Within r2SCAN+rVV10, the reaction Hf(OtBu)4 → C16H35HfO4* + H* (by C-H scission; Hf(OtBu)4 = tetrakis(tert-butoxo)hafnium) at a full inhibitor layer of 3-hexyne (bound by hexyne → C6H9* + ½ H2; 2.7 per nm²), less one molecule per cell, on bare Cu(111) (1.48 nm² cell) (remark: not checked against measurements; the inhibitors move aside, over an unknown barrier) is found to have an energy of the transition state with respect to the separated reactants of 0.76 eV, a surface reaction barrier starting from the adsorbed state of 1.80 eV, an ETS(inhibited) − ETS(uninhibited), each at its best site of 1.10 eV and an adsorbed-product state energy with respect to the isolated reactants of -0.26 eV.
TaCl3 adsorbed on Al-terminated Al3Ta(110) was studied in RPBE//rev-vdW-DF2 (remark: the same calculation in rev-vdW-DF2 missed its lab check on binding energies; may be bound too weakly, as this method favours another spin), where its adsorption Gibbs free energy ΔG_ads(T, p) at T = 200 °C and p = 10 Pa, harmonic approximation equals -1.47 eV, its adsorption Gibbs free energy ΔG_ads(T, p) at T = 300 °C and p = 10 Pa, harmonic approximation equals -1.21 eV and its adsorption Gibbs free energy ΔG_ads(T, p) at T = 400 °C and p = 10 Pa, harmonic approximation equals -0.96 eV.